## vacancy-compensated Al-doped HfO2 (monoclinic, P21/c) with 6.25% Al on cation sites and 1.56% vacancies on O sites, epitaxial constraint: polar phase (001), biaxial strain +3%, orientation of lowest energy for this phase, 1 SQS, Hf30Al2O63
DFT (PBEsol) results
remark: not checked against measurements
calculated bandgap energy (counting any defect levels): 3.99 eV

## a 3-atom Cu cluster on Rh(111), unreacted with the surface
DFT (PBEsol) results
remark: the same calculation in r2SCAN+rVV10 missed its lab check
energy of the heaped or upright form less the flat-lying form: 1.50 eV

## surface reaction Ru(C2H5)(CO)2_ads → Ru(CO)2_ads + C2H5_ads over Ru(10-15)
optB88-vdW//rev-vdW-DF2 results
remark: the same calculation in rev-vdW-DF2 missed its lab check
ETS − EIS, with the adsorbed reactant as initial state: 0.15 eV

## ScCl3···H pre-reaction complex for gas-phase abstraction leading to ScCl2 + HCl, doublet state
ωB97X-D3(BJ) results
ΔS(298 K, 1 bar) relative to separated reactants: -82.9 J/(mol K)
Sc–H distance for the extra bond between the two reactants: 2.01 Å
MBO of the extra Sc–H bond between the two reactants: 0.45
sum of Hirshfeld charges on the atoms of the first reactant: -0.03 e
total spin population on the atoms of the first reactant: 0.57

## clean (110)-oriented RuAl surface, C atom (bonded to 3 H and N; one of 6 alike) of intact adsorbed ZrCp(NMe2)3, areal coverage of 1.00 per square nanometer
PBEsol ΔSCF on r2SCAN+rVV10 geometries results
remark: not checked against measurements
C 1s BE shift (adsorbate-free surface WF added, ref. C bonded to 3 H and N in ZrCp(NMe2)3 gas): -0.53 eV

## α-quartz SiO2 [P3221], As on O's site, net spin 1 μB at charge +2 and 0 μB at charge +1, in a metastable form at charge +2
r2SCAN meta-GGA results
remark: the spin is unsure; a lower state was found; such barriers missed their lab check, and real ones can be far lower
classical hole-capture energy barrier from the crossing of the configuration-coordinate curves, initial charge +1: 0.28 eV

## aqueous conversion of [W(OH)4(H2O)2] (distorted octahedral, triplet) to [W(OH)4(H2O)] (trigonal bipyramidal, triplet), H₂O(l) used to balance the equation
LC-ωPBE-D3(BJ)/SMD//B3LYP-D4 with no outer waters results
remark: not checked against measurements
ΔG° at 25 °C: 5.4 kJ mol⁻¹

## fluorite-type CoSi2, geometry optimized at the r²SCAN level
LAK + Boltzmann transport with a constant mean free path results
remark: the same calculation in r2SCAN missed its lab check
apparent charge-carrier density from the modulus of the mean Hall constant at 295 K: 2.79 ×10²² cm⁻³
ratio of Hall mobility to mean free path (in nm) at 295 K: 2.38 cm²/(V s)